Calculations on the (010) surface of ScAgF4 (space group P21/c) (10.3 Å film) with MS-PBEl yield a calculated direct band gap of 2.768 eV.